Computed values

formula, space group, theory, heat of formation [eV per atom], experiment
NaBO2, R-3c, DFT (r2SCAN), -2.44, formation enthalpy -975.7 kJ/mol (298 K)
Sc2V2O7, C2/m, r2SCAN+U, -3.13, -